Calculated properties

hydroxyl-covered m-HfO2(-111) with terminal OH at 2.3/nm², bridging OH at 2.3/nm² and H2O at 2.3/nm², Cl atom (bonded to Mo; accepting 2 H bonds from O) of intact adsorbed MoO2Cl2, coverage = 0.76/nm2
functional: r²SCAN ΔSCF on r²SCAN+rVV10 geometries
remark: its lab check passed, but had no case like this; a bond of the surface opens
core-level Cl 2p3/2 binding energy (from the vacuum level of the adsorbate-free surface, calibrated to one measured line): 203.04 eV

hydroxyl-terminated α-Al2O3(0001) at a bridging OH coverage of 15.3 nm⁻², Cl atom (in Cl5Ga2; bonded to Ga; accepting an H bond from O; Cl-Ga 2.18 Å; one of 2 alike) of the adsorbed product of the step O-H* + Ga2Cl6 → O-Ga2Cl5* + HCl, coverage = 0.73/nm2
functional: PBEsol ΔSCF on r²SCAN+rVV10 geometries
remark: its lab check passed, but had no case like this; the product may have lower forms
core-level Cl 2p3/2 binding energy (from the vacuum level of the adsorbate-free surface, calibrated to one measured line): 202.93 eV

fluorinated wurtzite ZnO(10-10) with 11.9 F per nm², Cl atom (bonded to Si, and to Zn of the surface) of intact adsorbed SiMe3Cl, coverage = 0.75/nm2
functional: r²SCAN ΔSCF on r²SCAN+rVV10 geometries
remark: its lab check passed, but had no case like this; the surface is metastable, as it has a lower form; at best metastable, as a reacted form is lower; a bond of the surface opens
core-level Cl 2p3/2 binding energy (from the vacuum level of the adsorbate-free surface, calibrated to one measured line): 206.70 eV

clean Si(111) 2×2, adatom/rest-atom reconstructed, Cl atom (bonded to Hf; Cl-Hf 2.30 Å) of intact adsorbed HfCl4, coverage = 0.65/nm2
functional: PBEsol ΔSCF on r²SCAN+rVV10 geometries
remark: its lab check passed, but had no case like this; the real surface's full reconstruction is left out; partly dissociated, with a bond stretched by over 18%; at best metastable, as a reacted form is lower
core-level Cl 2p3/2 binding energy (from the vacuum level of the adsorbate-free surface, calibrated to one measured line): 204.11 eV

clean (-111) face of ZrO2 in the monoclinic phase, Cl atom (bonded to Mo, and to Zr of the surface; Cl-Mo 2.59 Å, Cl-surface Zr 2.68 Å) of intact adsorbed MoOCl4, coverage = 0.75/nm2
functional: PBEsol ΔSCF on r²SCAN+rVV10 geometries
remark: its lab check passed, but had no case like this; partly dissociated, with a bond stretched by over 18%
core-level Cl 2p3/2 binding energy (from the vacuum level of the adsorbate-free surface, calibrated to one measured line): 203.60 eV